DFT results

Task: estimate the r2SCAN result for Sc_Ta in Ta₅N₆ (No. 193) (the lowest of the inequivalent sites).
Answer: QTAIM atomic charge q(Sc) 1.86 e, Sc magnetic moment 0 μB, V_rel 1.1 Å3 and nearest Sc–N separation 2.16 Å

Q: What does r2SCAN+rVV10 give for one scandium atom on an unsupported 1T-phase TiS₂ monolayer with one sulfur vacancy on the upper side (where it lands from below)?
A: The Bader effective charge of Sc, positive for electron loss is 1.72 e, the minimum Sc–S separation is 2.31 Å and the minimum Sc–Ti separation is 3.38 Å.